RPBE run on WTe2, sheet (remark: without LO-TO splitting) finished: top optical phonon = 235 cm-1